optB88-vdW//rev-vdW-DF2 predicts that Ru(chd)(CO)3 adsorbed on Ru(10-15) precovered with 5.9 O per nm² (1.69 nm² cell, chd: 1,3-cyclohexadiene) (remark: the same calculation in rev-vdW-DF2 missed its lab check on clean surfaces; a ligand is bound by another atom than usual; the layer rearranges into a higher form than its reference, and a lower one may exist; an adsorbed state may be short-lived; the search may have missed a lower arrangement of the layer) has an adsorption energy E_ads (negative = bound) of -2.58 eV.
rev-vdW-DF2 gives Si2H6* on Rh(211) at an acac precoverage of 1.7 nm⁻² (1.78 nm² cell, acac: acetylacetonate) (remark: this method missed its lab check on clean surfaces; it may split as it lands) an adsorption energy E_ads (negative = bound) of -0.35 eV.
RPBE//rev-vdW-DF2 predicts that AlH3(N(CH3)3) adsorbed on Mo(110) precovered with 2.3 (Cp) per nm² (slab area 1.75 × 10⁻¹⁴ cm² per cell) (remark: the same calculation in rev-vdW-DF2 missed its lab check on clean surfaces; it may split as it lands) has an adsorption energy E_ads (negative = bound) of -1.78 eV.
RPBE//rev-vdW-DF2 gives Si3H8 on Si-terminated CoSi2(111) with 1.3 iPr-amd nm⁻² preadsorbed (1.49 nm² cell, iPr-amd: N,N'-diisopropylacetamidinate) (remark: the same calculation in rev-vdW-DF2 missed its lab check on clean surfaces) an adsorption energy E_ads (negative = bound) of 0.22 eV.